hexagonal molybdenum monophosphide; PBE (remark: doubtful: it includes the strain energy of another functional's geometry); formation energy -0.66 eV/atom
NbMo$_3$Se$_8$ (space group Pmm2); optB88-vdW (remark: doubtful: it includes the strain energy of another functional's geometry); formation energy -0.72 eV/atom
In4TeSeS2 (space group Cm); PBE+D3(BJ); formation energy -0.47 eV/atom
Li$_2$Ag$_2$Sn$_2$SbAs$_3$ (space group Fmm2); r²SCAN (remark: doubtful: it includes the strain energy of another functional's geometry); formation energy -0.22 eV/atom
HfTa2Mo3C6 (space group Pm); PBEsol; formation energy -0.37 eV/atom
SnGeTe$_2$ (space group R3m); SevenNet-l3i5 (machine-learned potential); formation energy -0.19 eV/atom
CdCuAl4O8 (space group F-43m); PBEsol; formation energy -2.37 eV/atom
FeCl2 (space group R-3m), sheet, 1 layer; rev-vdW-DF2; formation energy -0.79 eV/atom
In2TeSe (space group P63mc); MACE-MPA-0+D3(BJ) (machine-learned potential); formation energy -0.37 eV/atom
Li$_2$CdGeO$_4$ (space group Pmn2$_1$); MACE-MPA-0 (machine-learned potential); formation energy -1.91 eV/atom
ScAlO3 (space group R3c); PBEsol (remark: doubtful: it includes the strain energy of another functional's geometry); formation energy -3.33 eV/atom
CsRbSnClI$_5$ (space group Imm2); MACE-MPA-0 (machine-learned potential); formation energy -1.15 eV/atom
YScInN$_3$ (space group I4mm); revTPSS (remark: doubtful: it includes the strain energy of another functional's geometry); formation energy -1.16 eV/atom
TiTa$_2$Nb$_2$N$_5$ (space group C2/m); PBE (remark: doubtful: it includes the strain energy of another functional's geometry); formation energy -1.22 eV/atom
Ga$_2$PAs (space group P3m1); PBE; formation energy -0.37 eV/atom
titanium orthosilicate (space group P321); MACE-MPA-0 (machine-learned potential); formation energy -3.05 eV/atom
HfZr$_2$Sn$_3$N$_8$ (space group C2/m); PET-OMat-S (machine-learned potential); formation energy -0.70 eV/atom
SrZrIn$_6$ (space group P4/mmm); r²SCAN; formation energy -0.34 eV/atom
GaAlInP$_2$As (space group Cm); r²SCAN; formation energy -0.50 eV/atom
scheelite-type lead(II) tungstate (space group I4$_1$/a); PBEsol; formation energy -1.95 eV/atom; vs observed: formation enthalpy = -1121.3 kJ/mol (tetragonal, 298 K)
Sr4HfZrTi2O12 (space group Pmm2); PBEsol; formation energy -3.29 eV/atom
PbSnI$_6$ (space group R3); MACE-MPA-0+D3(BJ) (machine-learned potential); formation energy -0.78 eV/atom
Ti2SnGeO8 (space group Immm); r²SCAN; formation energy -2.57 eV/atom
GeSiO$_4$ (space group P2$_1$/c); LDA (remark: doubtful: it includes the strain energy of another functional's geometry); formation energy -2.57 eV/atom
SnGeSb$_2$Te$_5$ (space group Cm); PET-OMat-S (machine-learned potential); formation energy -0.12 eV/atom
Na3HF2 (space group C2/m); PBE; formation energy -1.87 eV/atom
CdI2-type platinum(IV) selenide; PBEsol (remark: doubtful: it includes the strain energy of another functional's geometry); formation energy -0.40 eV/atom
SnGe (space group R$\bar{3}$m); LDA (remark: doubtful: it includes the strain energy of another functional's geometry); formation energy 0.03 eV/atom
CdHgZr$_2$S$_6$ (space group R32); SCAN; formation energy -1.16 eV/atom
ilmenite-type magnesium metastannate; PBE; formation energy -2.09 eV/atom
AlInB2O6 (space group R-3); PBEsol; formation energy -2.45 eV/atom
potassium metasilicate (space group Cmcm); r²SCAN; formation energy -2.45 eV/atom; vs observed: K2SiO3 (phase not stated): formation enthalpy = -365.9 kcal/mol (298 K)